Simulation summary

According to r2SCAN on r2SCAN+rVV10 geometries, a surface Rh atom (bonded to 9 Rh, and to Cl of the adsorbate; 0.1 Å above the adsorbate-free surface's top heavy atom; one of 7 alike) beside the adsorbed product of the step MoCl5 → MoCl4* + Cl* on bare Rh(111) (coverage 1.01 per nm²) (remark: the product may have lower forms) has a ground-state q_Bader(Rh) of 0.05 e, a Bader charge of Rh with the core hole (hole charge included) of -0.07 e and a full span of initial-state Rh 3d5/2 XPS shifts within the set of like atoms (highest − lowest) of 0.20 eV.